First-principles data

r2SCAN meta-GGA predicts that H hopping between interstitial positions in hexagonal tantalum disilicide (TaSi₂) (space group P6₂22) (at the highest-energy saddle point for 3D diffusion, H coordinated by 3 Si and 1 Ta) has a minimum H-Si distance of 1.71 Å, a minimum H-Ta distance of 1.81 Å, a distance from H to the nearest ideal Si lattice site of 1.55 Å and a jump length of H of 1.13 Å.